{"compound": "Mo3N2 (molybdenum nitride)", "space_group": "#166", "method": "rev-vdW-DF2", "density [g/cm³]": 9.36, "energy above competing phases [meV/atom]": 8, "states at Fermi level [per eV per atom]": 0.55}
{"compound": "coesite (silicon dioxide)", "experiment": "density 2270 kg/m³ (α tridymite), cohesive energy 1853.9 kJ/mol (coesite, 298 K, enthalpy of atomisation from thermochemical data)", "method": "r²SCAN", "density [g/cm³]": 2.90, "energy above competing phases [meV/atom]": 14, "cohesive energy [eV/atom]": 6.46}
{"compound": "zinc-blende magnesium sulphide", "experiment": "MgS (Fm-3m): density 2.68 g/cm³ (pycnometry), cohesive energy 739 kJ/mol (heats of formation)", "method": "r²SCAN", "density [g/cm³]": 2.06, "energy above competing phases [meV/atom]": 31, "cohesive energy [eV/atom]": 3.98}
{"compound": "DyCo2Si2 (dysprosium cobalt silicide)", "space_group": "#139", "method": "r²SCAN", "density [g/cm³]": 7.79, "energy above competing phases [meV/atom]": -94, "states at Fermi level [per eV per atom]": 0.43}
{"compound": "Al2C3TaTiV3", "space_group": "#160", "method": "r²SCAN", "density [g/cm³]": 6.49, "energy above competing phases [meV/atom]": 25, "cohesive energy [eV/atom]": 6.33, "states at Fermi level [per eV per atom]": 0.41}
{"compound": "KYC3 (potassium yttrium carbide)", "space_group": "#59", "method": "r²SCAN", "density [g/cm³]": 2.95, "energy above competing phases [meV/atom]": 113, "cohesive energy [eV/atom]": 5.71}
{"compound": "AlB2-type zirconium diboride", "experiment": "density 6.1 g/cm³ (pore-free), cohesive energy 484.15 kcal/mol (derived from the formation enthalpy)", "method": "r²SCAN", "density [g/cm³]": 6.07, "cohesive energy [eV/atom]": 7.09, "states at Fermi level [per eV per atom]": 0.092}
{"compound": "Al2C9OSi8", "space_group": "#156", "method": "r2SCAN+rVV10", "density [g/cm³]": 3.23, "energy above competing phases [meV/atom]": 60, "cohesive energy [eV/atom]": 6.42, "states at Fermi level [per eV per atom]": 0.04}
{"compound": "ZrWSi (zirconium tungsten silicide)", "space_group": "#189", "method": "GGA-PBEsol", "density [g/cm³]": 10.21, "energy above competing phases [meV/atom]": 117, "states at Fermi level [per eV per atom]": 1.09}
{"compound": "rocksaline MgMoN2", "method": "r²SCAN", "density [g/cm³]": 6.39, "energy above competing phases [meV/atom]": -222, "cohesive energy [eV/atom]": 5.30}
{"compound": "As10BBe2Ga5Si2", "space_group": "#82", "method": "r²SCAN", "density [g/cm³]": 4.87, "energy above competing phases [meV/atom]": 43, "cohesive energy [eV/atom]": 3.62}
{"compound": "V2CrC3 (vanadium chromium carbide)", "space_group": "#187", "method": "r²SCAN", "density [g/cm³]": 5.86, "energy above competing phases [meV/atom]": 260, "cohesive energy [eV/atom]": 6.08, "states at Fermi level [per eV per atom]": 0.47}